| Formula | Symmetry | System | Functional | Remark | Result |
|---|---|---|---|---|---|
| Sr2ZnWO6 | P21/c | - | r2SCAN meta-GGA | - | minimum tungsten–oxygen bond distance d_min 1.92 Å; minimum zinc–oxygen bond distance d_min 2.09 Å; minimum strontium–oxygen bond distance d_min 2.54 Å |
| (110) GdY₁₅O₂₄ surface | C2 | outermost layer Y₃O₆, subsurface Y, from the bulk band edges | HSE06 hybrid DFT | - | electron affinity 0.19 eV |
| SrZr₄(AsO₄)₆ | R3̄ | V_O defect, 18f site at (0.01, 0.18, 0.09), most favorable growth conditions for the defect | r2SCAN with HSE06 band edges | further charges may be stable | formation energy for E_F in the middle of the band gap 1.37 eV |
| (110) InTeS surface | P2₁/c | outermost layer Te, subsurface 2 S, from the bulk band edges | HSE06 hybrid DFT | - | IP 5.26 eV |